Simulation summary

LAK on r2SCAN geometries predicts that an H atom (neighbours Ga at 1.61 Å (which has 3 O), Zn at 1.83 Å (3 O); nearest O at 2.61 and 2.66 Å) at an O vacancy holding one H (charge +1; as H on metal; the missing O was bonded to 2 Ga and 2 Zn; nearest metals Zn at 1.7 Å, Ga at 1.7 Å, Ga at 2.3 Å, Zn at 2.6 Å and Zn at 3.6 Å) in amorphous InGaZnO4 (remark: such values missed their lab check, which had only other elements; a learned potential made the glass) has a nuclear quadrupole coupling constant C_Q of ²H of 0.079 MHz and an electric field gradient asymmetry parameter of 0.24.